Simulation summary

* monoclinic VTi₃S₄ (P2/m, #10): r2SCAN with spin–orbit coupling m_orb(V) for M ∥ [0.03 0 1] -0.019 μ_B, orbital moment μL of V for b-axis magnetisation -0.017 μ_B
* Pb2MnF11 (Ibam): r2SCAN with spin–orbit coupling orbital moment μL of Mn for b-axis magnetisation -0.005 μ_B
* tetragonal Be₁₂Mn (I4/mmm, #139): r2SCAN with spin–orbit coupling Mn orbital magnetic moment (spin quantization axis along c) 0.010 μ_B, mL(Mn) with spins along the a direction 0.015 μ_B
* tetragonal Fe₄MnB₂P (I4/mcm, #140): r2SCAN with spin–orbit coupling mL(B) with spins along the a direction -0.002 μ_B, mL(P) with spins along the a direction -0.001 μ_B